Crystal & Space group & System & Theory & Remark & Result & expt. \\
\hline
Al6PAs5 & No. 6 & biaxially strained by -1.5% in the (001) plane & LDA & - & orientationally averaged effective hole mass (harmonic average) 0.252 m₀ & - \\
brookite (titanium(IV) oxide) & - & - & LDA & - & orientationally averaged effective hole mass (harmonic average) 1.463 m₀ & TiO2 (anatase, I41/amd): hole mass 0.8 m_e \\
alpha-quartz silicon(IV) oxide & - & biaxially strained by +1.2% in the (0001) plane & r²SCAN+D4 & doubtful & orientationally averaged effective hole mass (harmonic average) 3.161 m₀ & - \\
In2Ga3AlN6 (indium gallium aluminum nitride) & No. 6 & - & PBE & - & orientationally averaged effective hole mass (harmonic average) 0.283 m₀ & - \\
willemite-II trisilicon tetranitride & No. 220 & ε_[111] = +2.4%, uniaxial & GLLB-SC & doubtful & orientationally averaged effective hole mass (harmonic average) 1.402 m₀ & - \\
TaNb2VO10 (tantalum niobium vanadium oxide) & No. 38 & - & PBEsol & doubtful & orientationally averaged effective hole mass (harmonic average) 3.007 m₀ & - \\
In8P7As & Cm & -2% biaxial strain in the (010) plane & r2SCAN & - & orientationally averaged effective hole mass (harmonic average) 0.183 m₀; ΔE vs. the undeformed cell 8.947 meV atom⁻¹; ⟨σ_∥⟩ (tension positive) -2.732 GPa & - \\
Y2SiGeO7 & No. 8 & - & PBEsol & - & orientationally averaged effective hole mass (harmonic average) 2.857 m₀ & - \\
Ca2ZrTiO6 (calcium zirconium titanium oxide) & No. 38 & - & PBE & - & orientationally averaged effective hole mass (harmonic average) 1.711 m₀ & - \\
ScInGa2O6 (scandium indium gallium oxide) & No. 146 & - & PBE & doubtful & orientationally averaged effective hole mass (harmonic average) 1.982 m₀ & - \\
Cs2HfCl3I3 & R3m & - & PBE & - & orientationally averaged effective hole mass (harmonic average) 0.812 m₀ & - \\
nickel tantalate (NiTa2O6) & No. 136 & - & PBEsol & doubtful & orientationally averaged effective hole mass (harmonic average) 3.203 m₀ & - \\
RbPbI2Br & Pmmm & at 6 GPa & r2SCAN & - & orientationally averaged effective hole mass (harmonic average) 0.256 m₀ & - \\
Li2HfWO6 (lithium hafnium tungsten oxide) & No. 146 & - & PW91 & - & orientationally averaged effective hole mass (harmonic average) 2.323 m₀ & - \\
SrCaHf2O6 & I-42m & - & LDA & doubtful & orientationally averaged effective hole mass (harmonic average) 0.825 m₀ & - \\
LuGaO3 (lutetium gallium oxide) & No. 8 & - & PBE+D4 & doubtful & orientationally averaged effective hole mass (harmonic average) 6.686 m₀ & - \\
ZrGeSi2O8 & No. 5 & biaxially strained by -1.5% in the (100) plane & GLLB-SC & - & orientationally averaged effective hole mass (harmonic average) 3.837 m₀ & - \\
AlGa3O6 & Cm & -1% biaxial strain in the (010) plane & PBE+D3(BJ) & doubtful & orientationally averaged effective hole mass (harmonic average) 3.144 m₀ & - \\
KBiZr2O6 (potassium bismuth zirconium oxide) & No. 25 & - & optB86b-vdW & doubtful & orientationally averaged effective hole mass (harmonic average) 1.855 m₀ & - \\
Li2MgTa2O7 (lithium magnesium tantalum oxide) & No. 139 & - & PBE & doubtful & orientationally averaged effective hole mass (harmonic average) 2.012 m₀ & - \\
BaSrHfZrO6 & No. 10 & - & r2SCAN & doubtful & orientationally averaged effective hole mass (harmonic average) 1.280 m₀ & - \\
lanthanum yttriate (LaYO3) & No. 164 & - & mBJ & - & orientationally averaged effective hole mass (harmonic average) 9.033 m₀ & - \\
thortveitite-type In2Ge2O7 & C2/m & -2.4% uniaxial strain along [001] & PBEsol & - & orientationally averaged effective hole mass (harmonic average) 1.103 m₀; ΔE vs. the undeformed cell 3.095 meV atom⁻¹; axial stress under uniaxial loading (tensile positive) -3.103 GPa & - \\
Ge2SiCN4O2 & P1 & - & PBE & - & orientationally averaged effective hole mass (harmonic average) 1.617 m₀ & - \\